First-principles data

With MS1, we obtain for ordered Bi2S0.5Se0.5Te2 [Cm, No. 8] a CBM effective mass of 0.15 m_0.